Calculated properties

We ran r2SCAN-D4//PBE0-D3(BJ) on the gas-phase reaction Hf(NEt2)4 + H2S → Hf(NEt2)3(SH) + HNEt2 (remark: not checked against measurements; the barrier from the reactants' complex may be much higher) and found that its one-step activation enthalpy at 298 K relative to the separated reactants is -10.7 kJ mol⁻¹.
We ran r2SCAN+rVV10 on a parallel-plate capacitor of wurtzite-type Al0.75Sc0.25N(0001) with both W(110) plates grounded (8 cation planes thick, ordered alloy with zigzag chains of the rarer cation, bcc W strained to fit the film, abrupt single-domain model, planes counted from the interface that the polarization points away from) (remark: not checked against measurements; the electrode is strained by up to 6.7%) and found that its avg. cation Bader charge, cation plane no. 1 is 2.23 e, its avg. cation Bader charge, cation plane no. 2 is 2.26 e, its avg. cation Bader charge, cation plane no. 3 is 2.26 e, its avg. cation Bader charge, cation plane no. 4 is 2.26 e, its avg. cation Bader charge, cation plane no. 5 is 2.26 e and its avg. cation Bader charge, cation plane no. 6 is 2.26 e.